DFT results

FeSi$_2$ (P4/mmm), scandium at the iron position, 25% Sc-doped
functional: HSE06 hybrid DFT
N(E) within ~0.4 eV of E$_F$: 0.155 states/eV per atom
spin polarisation in the vicinity of the Fermi level: 79.68 %
net magnetic moment of the simulation cell (spin only): 4.991 μB
largest on-site spin moment: 2.178 μB

Al$_3$PAsSb (P3m1), sulfur at the arsenic position (site 1 of 2), 1 of 8 replaced
functional: r2SCAN meta-GGA
substitution energy E$_{sub}$: 0.3 eV

CaAu$_6$Ga$_2$ (P$\bar{3}$1m)
functional: HSE06 hybrid DFT
N(E) within ~0.4 eV of E$_F$: 0.259 states/eV per atom

Si$_2$Se, bismuth at the selenium position in a sheet, 1 of 16 replaced
functional: DFT-LDA
remark: doubtful
net magnetic moment of the simulation cell (spin only): 0.444 μB
largest on-site spin moment: 0.221 μB

Ni$_3$GeSe$_4$ (I$\bar{4}$2m)
functional: DFT (PBEsol)
lowest ω$_{opt}$(Γ) (< 0 if imaginary): 62.98 cm⁻¹

VIrAl$_2$ (Fm$\bar{3}$m), platinum at the iridium position, 1 of 8 replaced
functional: DFT (PBEsol)
substitution energy E$_{sub}$: -0.3 eV

Hg2Zn5Cd3S2Te8 (P1)
functional: DFT (PBEsol)
electron effective mass m*: 0.06 m₀

CaMgAu$_2$ (R$\bar{3}$m)
functional: DFT (PBEsol)
ΔH$_f$: -0.6 eV per atom